Calculated properties

Crystal; Symmetry; Case; Method; Remark; Result
MoTiGe₂Si₂; F222; -; WC; -; DOS near EF (about ±0.4 eV) 0.391 states/eV per atom
Ta3Ni; Pm-3n; -; BEEF-vdW; doubtful: the average over energy may be far from the value at the Fermi level itself, and can even change the other way; DOS near EF (about ±0.4 eV) 1.042 states/eV per atom
ZrSc₂N₂; Immm; -; TM; -; DOS near EF (about ±0.4 eV) 0.477 states/eV per atom
Pd₃Ta₂; Fmmm; -; DFT-r2SCAN; -; DOS near EF (about ±0.4 eV) 0.653 states/eV per atom
Ag3SbO4; R3c; -; MVS; -; DOS near EF (about ±0.4 eV) 0.348 states/eV per atom
HfYB₄; P6/mmm; 1/1 SL; SCAN; -; DOS near EF (about ±0.4 eV) 0.213 states/eV per atom
MoTiW₂Se₈; Pmm2; -; HSEsol+SOC; -; DOS near EF (about ±0.4 eV) 0.199 states/eV per atom
Al₄Co₆NbTa; I4/mmm; -2.25% (001) biaxial strain, out-of-plane dimension fixed; DFT (LDA); -; DOS near EF (about ±0.4 eV) 0.547 states/eV per atom
PtSi₂; Fm3̄m; -; WC; -; DOS near EF (about ±0.4 eV) 0.317 states/eV per atom
Sn₃Ru₆TaZr₂; Cmmm; -; DFT-r2SCAN; -; DOS near EF (about ±0.4 eV) 0.486 states/eV per atom
RhYC₂; C2; -; DFT (LDA); -; DOS near EF (about ±0.4 eV) 0.232 states/eV per atom
PdHf₂Si₂; Immm; -; DFT-PBEsol; -; DOS near EF (about ±0.4 eV) 0.534 states/eV per atom
AlGa₃NSb₃; Pm; -; DFT-r2SCAN; -; "DOS near EF (about ±0.4 eV) 0.140 states/eV per atom; highest Γ-point phonon frequency of the simulation cell 517.9 cm⁻¹"
In₂PdLa; Cmcm; -; DFT-r2SCAN; -; "DOS near EF (about ±0.4 eV) 0.557 states/eV per atom; highest Γ-point phonon frequency of the simulation cell 152.1 cm⁻¹"
SnMo₃S₇Te; P3m1; +1% strain applied along the [11̄00] axis; OFR2; -; DOS near EF (about ±0.4 eV) 0.092 states/eV per atom
Sn₃Se₄; Pbam; -; optB88-vdW; -; DOS near EF (about ±0.4 eV) 0.158 states/eV per atom
Fe₃N₂; I4/mmm; -0.75% strain applied along the [100] axis; SCAN; "not the ground state; doubtful: the cells may be in different spin or electronic states, so their differences needn't come from the stated change"; "DOS near EF (about ±0.4 eV) 0.692 states/eV per atom; maximum site-projected spin moment 2.998 Bohr magnetons"
CuTa₅; P2/m; -; DFT-r2SCAN; -; DOS near EF (about ±0.4 eV) 0.719 states/eV per atom
RhCoAs₂; Pmn2₁; -; optB88-vdW; -; "DOS near EF (about ±0.4 eV) 0.617 states/eV per atom; ΔH_mix relative to RhAs (Pnma) and CoAs (Pnma) 42.21 meV/atom"
Pd4Al3; Immm; -; MGGAC; -; DOS near EF (about ±0.4 eV) 0.357 states/eV per atom
MoCo3; Pm-3m; -; DFT-r2SCAN; -; "DOS near EF (about ±0.4 eV) 0.749 states/eV per atom; spin polarization near EF 14.90 %; highest Γ-point phonon frequency of the simulation cell 282.7 cm⁻¹; maximum site-projected spin moment 0.528 Bohr magnetons"
ordered Ge₀.₅Si₀.₅; P4/nmm; at the lattice parameters of PdSi; DFT (LDA); -; DOS near EF (about ±0.4 eV) 0.347 states/eV per atom
L12 InAg₃; -; -; SCAN; -; DOS near EF (about ±0.4 eV) 0.299 states/eV per atom
CuSr₂O₂Se; P4/mmm; -; r2SCAN+rVV10; -; DOS near EF (about ±0.4 eV) 0.210 states/eV per atom
Ru₆Nb₄YLa; I4/mmm; -; r2SCAN+SOC; -; DOS near EF (about ±0.4 eV) 0.641 states/eV per atom
TiNbS₄; P1̄; -; vdW-DF; -; DOS near EF (about ±0.4 eV) 0.542 states/eV per atom
MoNbSi₄C₆; P3m1; -; DFT-PBEsol; -; "DOS near EF (about ±0.4 eV) 0.343 states/eV per atom; spin polarization near EF 0.75 %; maximum site-projected spin moment 0.119 Bohr magnetons"
TiTa2AlC2; P63/mmc; on the lattice of TiMo2AlC2; DFT-r2SCAN; -; DOS near EF (about ±0.4 eV) 0.242 states/eV per atom
Ba4Pt2ZnCuSb4; Imm2; -2% uniaxial strain along [001]; DFT-r2SCAN; -; "DOS near EF (about ±0.4 eV) 0.221 states/eV per atom; energy relative to the unstrained structure 3.445 meV/atom; uniaxial stress (+ tensile, − compressive) -1.894 GPa"
WVNb; P3̄m1; -; DFT-HSE06; -; "DOS near EF (about ±0.4 eV) 0.838 states/eV per atom; highest Γ-point phonon frequency of the simulation cell 288.3 cm⁻¹; ΔH_mix relative to V₂W (P3̄m1) and Nb₂W (P3̄m1) 34.84 meV/atom"
CoMn; P4/mmm; -; DFT-PBEsol; -; "DOS near EF (about ±0.4 eV) 1.349 states/eV per atom; spin polarization near EF 20.48 %; highest Γ-point phonon frequency of the simulation cell 302.1 cm⁻¹; maximum site-projected spin moment 0.836 Bohr magnetons"
Co₆Ru₂FeLa₃; C2/m; -; DFT-HSE06; -; "DOS near EF (about ±0.4 eV) 0.492 states/eV per atom; spin polarization near EF -21.25 %; maximum site-projected spin moment 3.139 Bohr magnetons; ΔH_mix relative to LaRuCo₂ (R3̄m) and LaFeCo₂ (R3̄m) -4.708 meV/atom"